According to MACE-MPA-0 (machine-learned potential), GaInNAs (P3m1, #156) has an energy of formation of -0.01 eV/atom.
According to LDA, AlCo2Ir (Immm, #71) has a mean Fermi velocity of 2.165 10⁵ m/s, a spin polarisation near the Fermi level of -49.44 % and a largest spin moment on one atom of 1.418 μB.
At the PBE level, ScIn2GaO6 (R3) (-1.2% biaxial strain in the (0001) plane) shows a strain normal to the (0001) plane of 1.106 %.
According to PBE+D3(BJ), PtSnS4 (P2/m, #10) (at 4 GPa) has a lattice constant a of 4.897 Å, a lattice constant b of 3.615 Å, a lattice constant c of 6.227 Å, a density of 6.659 g/cm³, a mean distance to the nearest neighbour of 2.417 Å and a shortest distance from Sn to its first shell of neighbours of 2.528 Å.
According to PBEsol, Sb2Al3P4As (R3m) has a volume of 24.6 Å³/atom.
At the r2SCAN level, TaSi (Fm-3m, #225) (remark: without LO-TO splitting) shows a top optical phonon of 359 cm-1.
According to r2SCAN, Cs4SnS4 (P-43m) (remark: doubtful: it includes the strain energy of another functional's geometry) has an energy of formation of -1.20 eV/atom.
At the PBEsol level, TiAlO3 (R-3) shows a net moment of 0.20 μB/atom.
At the PBE level, AlTa3C2 MAX phase shows an energy of formation of -0.62 eV/atom.
According to PBEsol, ordered ZnS0.75Te0.25 (Cm, #8) (at 4 GPa) has a mean electron mass of 0.17 m_e.
At the PBE level, AgSbTi2O6 (R3, #146) shows a lattice constant a of 5.209 Å, a lattice constant c of 17.48 Å, a density of 5.109 g/cm³ and a mean distance to the nearest neighbour of 1.986 Å.
At the PBE level, ordered SrZr0.5Ti0.5O3 (Fm-3m, #225) (on the lattice of Ba2ZrTiO6) shows a mean distance to the nearest neighbour of 2.197 Å and a mean distance from the Sr site to its 12 nearest neighbours of 2.914 Å.
At the PBEsol level, 14H-SiC (P3m1, #156) (-2.4% biaxial strain in the (0001) plane) shows a mean electron mass of 0.49 m_e. Experiment gives unstrained SiC (α, P63mc) an electron mass of 0.6 m_e (averaged effective mass).
According to HSEsol, MgSn2ZnO4 (P4/nmm) (at 2 GPa) has a calculated band gap of 1.84 eV.
At the GW (G0W0 from PBE) level, Mg3PAs (Pmm2, #25) (+3% biaxial strain in the (001) plane, other dimensions held) shows a calculated band gap of 1.75 eV.
At the PBE level, TiNb3O8 (C2/m, #12) (-3% biaxial strain in the (001) plane) (remark: doubtful) shows a net moment of 0.02 μB/atom.